Q: What does HISS give for a (111) film of CmPd3 (about 7 Å thick, with Pb for the outermost Cm)?
A: The magnetic moment per atom is 0.6 Bohr magnetons per atom.

Q: What does PBEsol give for a (11-20)-oriented surface of Pd2NiAu (R-3m, #166) (9.6 Å film)?
A: The magnetic moment per atom is 0.3 Bohr magnetons per atom.

Q: What does r2SCAN give for a slab model of the (010) surface of TiTaO4 (about 11 Å thick (on the ordered crystal's own axes), with S for the outermost O)?
A: The magnetic moment per atom is 0.2 Bohr magnetons per atom.

Q: What does r2SCAN give for a (10-11)-oriented surface of V6WO12 (R-3, #148) (11.2 Å film)?
A: The magnetic moment per atom is 0.6 Bohr magnetons per atom.

Q: What does AM05 give for Fe2Co2Ni3Au5 (Cm, #8)?
A: The magnetic moment per atom is 0.9 Bohr magnetons per atom.

Q: What does TM give for a (0001)-oriented surface of Fe2Co2Al (R-3m, #166) (12.3 Å film)?
A: The magnetic moment per atom is 1.6 Bohr magnetons per atom.

Task: estimate the r2SCAN result for a (110)-oriented surface of Mn3Fe3Ni4 (P4/mmm, #123) (5.2 Å film).
Answer: magnetic moment per atom 2.3 Bohr magnetons per atom

Q: What does r²SCAN+SOC give for a (100)-oriented surface of CoSn4 (P4/nbm, #125) (6.2 Å film)?
A: The magnetic moment per atom is 0.2 Bohr magnetons per atom.